Computed values

- baddeleyite-type hafnium(IV) oxide, boron interstitial (B_i), net magnetization 1 μB (q = -2), 0 μB (q = -3), metastable geometry for q = -3: HISS (remark: one charge is never the lowest (negative U); the host also self-traps holes; such values missed their lab check) vertical emission energy for radiative hole capture at charge state -3 4.45 eV